First-principles data

Mg4Ag2In5 (P2/m) by r²SCAN -> net magnetic moment 0.00 μB/atom